The Mg_Zr–Ge_Zr complex in monoclinic zirconia in P21/c (charge -1, spin 1/2, about C1 symmetry, nucleus: Zr with 7 O at 2.01 to 2.33 Å, 2.16 Å from the atom with the most spin) was studied in r2SCAN on HSE06 geometries (remark: this charge is never the stable one; the isotropic part lacks core polarization; in a test radical the isotropic part was over 25% off the all-electron value), where its Zr-91 spin-dipolar hyperfine constant A_dip (A∥ = A_iso + 2A_dip) equals -0.61 MHz.